First-principles data

Compound & Space group & System & Functional & Remark & Result \\
\hline
PtAl2 & Fm-3m & Si on Pt's site & r2SCAN meta-GGA & - & partial charge on silicon from Bader analysis -3.01 e; local magnetic moment on Si 0 μ_B; relaxation volume 0.4 Å3; shortest Si-Al interatomic distance 2.60 Å \\
dimerized Si(100) (2×1) with a monolayer of H, one on each dimer atom & - & surface Si atom (bonded to 4 Si, and to Cu of the adsorbate; 1.2 Å below the adsorbate-free surface's top heavy atom) beside the adsorbed product of the step Si-H* + Cu(hfac)2 → Si-Cu(hfac)* + Hhfac, coverage 0.85 per nm² & r²SCAN on r²SCAN+rVV10 geometries & the product may have lower forms & initial-state Bader charge of Si (no core hole) -0.11 e; Bader atomic charge q(Si) in the core-hole final state, hole charge counted -1.34 e \\
α-cristobalite SiO$_2$(101) surface with 4.9 single silanol groups per nm² & - & Si atom (in C8H23OSb2Si2; bonded to 3 C and Sb; one of 2 alike) of the adsorbed product of the step O-Sb(OEt)2* + Sb(SiMe3)3 → O-Sb(OEt)(Sb(SiMe3)2)* + SiMe3(OEt) (earlier: Sb(OEt)3 binds at O-H and loses OEt as EtOH), coverage 0.61 per nm² & r²SCAN on r²SCAN+rVV10 geometries & the product may have lower forms; less sure, as electrons probably drifted into a level that the hole pulls down & Bader atomic charge q(Si) in the core-hole final state, hole charge counted 1.22 e; gain in QTAIM electron population of the adsorbate due to the core hole (exaggerates the charge transfer) 0.08 \\
pristine Ir(111) & - & Si atom (in a molecule with no bond to the surface; bonded to 3 Cl and Si; one of 2 alike) of intact adsorbed Si2Cl6, coverage 0.98 per nm² & r²SCAN on r²SCAN+rVV10 geometries & at best metastable, as a reacted form is lower; a charge-transfer final state, so the main line may lie higher & Bader atomic charge q(Si) in the core-hole final state, hole charge counted 1.26 e; gain in QTAIM electron population of the adsorbate due to the core hole (exaggerates the charge transfer) 0.54 \\
clean Si-Co-Si trilayer-terminated CoSi$_2$(111) & - & surface Si atom (bonded to 3 Co and 2 Si, and to I and Hf of the adsorbate; level with the adsorbate-free surface's top heavy atom; one of 2 alike) beside reacted HfI4 (split into HfI3 (on Co and Si) and I (on Co and Si)), coverage 0.91 per nm² & r²SCAN on r²SCAN+rVV10 geometries & other products may be lower & initial-state Bader charge of Si (no core hole) 0.41 e; Bader atomic charge q(Si) in the core-hole final state, hole charge counted -0.46 e \\
unfunctionalized (10$\bar{1}$0) face of ZnO in the wurtzite structure & - & Si atom (in C4H13N2Si; bonded to H and 2 N, and to O of the surface) of the adsorbed product of the step SiH(NMe2)3 → SiH(NMe2)2* + NMe2*, coverage 0.75 per nm² & r²SCAN on r²SCAN+rVV10 geometries & the product may have lower forms & initial-state Bader charge of Si (no core hole) 2.98 e; Bader atomic charge q(Si) in the core-hole final state, hole charge counted 2.71 e; gain in QTAIM electron population of the adsorbate due to the core hole (exaggerates the charge transfer) 0.31 \\
tantalum nitride & No. 187 & cleavage fracture on a (10$\bar{1}$0) plane decorated with Si_N substitutional defects, WC-type structure, 2.95 Si per nm² or 1 per 4 primitive cells of the plane, neutral cell, cut between atomic planes 1.70 Å apart, with N outermost on one side and Ta on the other, with Si in the crystal before cleaving & r2SCAN meta-GGA & r2SCAN probably overstates the clean faces' magnetism & partial charge on silicon from Bader analysis -0.60 e; shortest Si-Ta interatomic distance 2.344 Å; dilation normal to the plane of the sheet 0.20 Å \\
pristine Ru(0001) & - & Si atom (bonded to 4 Br) of intact adsorbed SiBr4, coverage 0.99 per nm² & r²SCAN on r²SCAN+rVV10 geometries & at best metastable, as a reacted form is lower & initial-state Bader charge of Si (no core hole) 2.19 e; Bader atomic charge q(Si) in the core-hole final state, hole charge counted 0.92 e; gain in QTAIM electron population of the adsorbate due to the core hole (exaggerates the charge transfer) 1.14 \\
pristine Mo(110) & - & Si atom (bonded to 2 H and 2 N, and to 4 Mo of the surface) of intact adsorbed SiH2(NEt2)2, coverage 0.65 per nm² & r²SCAN on r²SCAN+rVV10 geometries & at best metastable, as a reacted form is lower & initial-state Bader charge of Si (no core hole) 2.03 e; Bader atomic charge q(Si) in the core-hole final state, hole charge counted 1.23 e; gain in QTAIM electron population of the adsorbate due to the core hole (exaggerates the charge transfer) 0.92 \\
IrO2 & P42/mnm & Si migration by the interstitial mechanism & r2SCAN meta-GGA & - & Q$_B$(Si, TS) from Bader charge analysis 3.25 e; transition-state silicon magnetic moment 0 μ_B; relaxation volume at the saddle point 13.0 Å3; minimum Si-O distance at the transition state 1.69 Å \\
HfSiO4 & I41/amd & Ti on Hf's site next to a vacancy of O, charge +2 & r2SCAN meta-GGA & - & QTAIM charge of a single Si atom 3.2 Å away from the defect centre 3.18 e; QTAIM charge of a single O atom 3.3 Å away from the defect centre -1.48 e; O Bader charge (mean of 2 atoms, 3.4 Å from defect centre) -1.48 e; QTAIM charge of a single O atom 3.5 Å away from the defect centre -1.48 e; QTAIM charge of a single Si atom 3.6 Å away from the defect centre 3.16 e; QTAIM charge of a single O atom 3.6 Å away from the defect centre -1.52 e \\
fluorinated monoclinic HfO2(001), with 7.6 bridging F per nm² & - & Si atom (in F3Si; bonded to 3 F, and to O of the surface) of reacted SiF4 (split into F3Si (on Hf and O) and F (on Hf)), coverage 0.95 per nm² & r²SCAN on r²SCAN+rVV10 geometries & one of several forms of this termination; the surface is metastable, as it has a lower form; other products may be lower & initial-state Bader charge of Si (no core hole) 3.25 e; Bader atomic charge q(Si) in the core-hole final state, hole charge counted 3.57 e; gain in QTAIM electron population of the adsorbate due to the core hole (exaggerates the charge transfer) 0.30 \\
Si0.5Ge0.5(100)-(2×1), with one Cl on each dimer atom & - & surface Si atom (bonded to 2 Si and Ge, and to Cl of the adsorbate; 3.4 Å below the adsorbate-free surface's top heavy atom) beside reacted Cl2 (split into 2 × Cl (on Si)), coverage 0.82 per nm² & r²SCAN on r²SCAN+rVV10 geometries & one random arrangement of the alloy; other products may be lower & initial-state Bader charge of Si (no core hole) 0.66 e; Bader atomic charge q(Si) in the core-hole final state, hole charge counted -0.36 e \\
pristine Al(111) & - & Si atom (in SiH3; bonded to 3 H, and to Al of the surface) of the adsorbed product of the step SiH3(NiPr2) → SiH3* + NiPr2*, coverage 0.91 per nm² & r²SCAN on r²SCAN+rVV10 geometries & the product may have lower forms & initial-state Bader charge of Si (no core hole) 1.38 e; Bader atomic charge q(Si) in the core-hole final state, hole charge counted 0.78 e; gain in QTAIM electron population of the adsorbate due to the core hole (exaggerates the charge transfer) 0.62 \\
pristine Co(0001) & - & Si atom (in C5H16NSi2; bonded to N and 3 C) of reacted SiMe3(NHSiMe3) (split into C5H16NSi2 (on Co) and CH3 (on Co)), coverage 0.68 per nm² & r²SCAN on r²SCAN+rVV10 geometries & other products may be lower & initial-state Bader charge of Si (no core hole) 2.86 e; Bader atomic charge q(Si) in the core-hole final state, hole charge counted 2.13 e; gain in QTAIM electron population of the adsorbate due to the core hole (exaggerates the charge transfer) 0.49 \\
pristine Cu(111) & - & Si atom (in SiH2; bonded to 2 H, and to 3 Cu of the surface) of the adsorbed product of the step SiH3* → SiH2* + H* (earlier: SiH4 dissociates at its bond to H), coverage 1.14 per nm² & r²SCAN on r²SCAN+rVV10 geometries & the product may have lower forms & initial-state Bader charge of Si (no core hole) 1.32 e; Bader atomic charge q(Si) in the core-hole final state, hole charge counted 0.30 e; gain in QTAIM electron population of the adsorbate due to the core hole (exaggerates the charge transfer) 1.36 \\
bare AlN(10-10) & - & Si atom (bonded to 3 H and N, and to N of the surface) of intact adsorbed SiH3(NMe2), coverage 1.08 per nm² & r²SCAN on r²SCAN+rVV10 geometries & at best metastable, as a reacted form is lower & initial-state Bader charge of Si (no core hole) 2.76 e; Bader atomic charge q(Si) in the core-hole final state, hole charge counted 2.00 e; gain in QTAIM electron population of the adsorbate due to the core hole (exaggerates the charge transfer) 0.44 \\
4H-silicon carbide & No. 186 & $\mathrm{Be_{Si}}$–$\mathrm{Ti_{Si}}$ pair, 4H polytype, charge -2, on the Si site with 4 C at 1.89 to 1.90 Å and the Si site with 4 C at 1.88 to 1.89 Å & r2SCAN meta-GGA & - & QTAIM charge of a single Si atom 3.7 Å away from the defect centre 2.72 e; Si Bader charge (mean of 2 atoms, 4.0 Å from defect centre) 2.73 e; Si Bader charge (mean of 2 atoms, 4.3 Å from defect centre) 2.73 e \\
pristine (0001) facet of β-phase Si$_3$N$_4$ & - & surface Si atom (bonded to 3 N and H; 0.4 Å below the adsorbate-free surface's top heavy atom) beside intact adsorbed Sn(NMe2)4, coverage 0.67 per nm² & r²SCAN on r²SCAN+rVV10 geometries & the surface is metastable, as it has a lower form & initial-state Bader charge of Si (no core hole) 2.92 e; Bader atomic charge q(Si) in the core-hole final state, hole charge counted 2.60 e \\
clean Cu$_2$O(111) & - & Si atom (in ClH2Si; bonded to 2 H and Cl, and to O of the surface) of reacted SiH2Cl2 (split into ClH2Si (on Cu and O) and Cl (on Cu)), coverage 0.81 per nm² & r²SCAN on r²SCAN+rVV10 geometries & another termination may be more stable; the surface is metastable, as it has a lower form; includes a rearrangement of the slab; other products may be lower; less sure, as electrons probably drifted into a level that the hole pulls down & Bader atomic charge q(Si) in the core-hole final state, hole charge counted 2.13 e; gain in QTAIM electron population of the adsorbate due to the core hole (exaggerates the charge transfer) 0.45 \\
zinc-blende gallium phosphide & No. 216 & $\mathrm{Mg_{Ga}}$–$\mathrm{Si_{Ga}}$ pair, charge 0, atom: Si with 4 P at 2.24 to 2.29 Å, part of the defect & r2SCAN meta-GGA & - & ground-state partial charge on silicon from Bader analysis 1.97 e \\
bare ($\bar{1}$11) surface of monoclinic ZrO$_2$ & - & Si atom (in CH3Cl2Si; bonded to C and 2 Cl, and to O of the surface) of reacted SiMeCl3 (split into CH3Cl2Si (on O and Zr) and Cl (on Zr)), coverage 0.75 per nm² & r²SCAN on r²SCAN+rVV10 geometries & other products may be lower & initial-state Bader charge of Si (no core hole) 2.92 e; Bader atomic charge q(Si) in the core-hole final state, hole charge counted 2.39 e; gain in QTAIM electron population of the adsorbate due to the core hole (exaggerates the charge transfer) 0.31 \\
pristine W(110) & - & Si atom (bonded to N and 3 C) of intact adsorbed SiMe3(NEt2), coverage 0.88 per nm² & r²SCAN on r²SCAN+rVV10 geometries & - & initial-state Bader charge of Si (no core hole) 2.83 e \\
bare α-Al2O3(0001) & - & Si atom (in Cl3Si; bonded to 3 Cl) of the adsorbed product of the step SiCl3* → SiCl2* + Cl* (earlier: Si2Cl6 dissociates at its bond to SiCl3; SiCl3 = trichlorosilyl), coverage 0.73 per nm² & r²SCAN on r²SCAN+rVV10 geometries & the product may have lower forms & initial-state Bader charge of Si (no core hole) 1.44 e; Bader atomic charge q(Si) in the core-hole final state, hole charge counted 1.27 e; gain in QTAIM electron population of the adsorbate due to the core hole (exaggerates the charge transfer) 0.17 \\
Mo2C & Pbcn & Si migration by the interstitial mechanism, axes a < c < b & r2SCAN meta-GGA & - & Q$_B$(Si, TS) from Bader charge analysis 0.83 e; transition-state silicon magnetic moment 0 μ_B; relaxation volume at the saddle point 14.6 Å3; minimum Si-Mo distance at the transition state 2.18 Å; minimum Si-C distance at the transition state 2.21 Å \\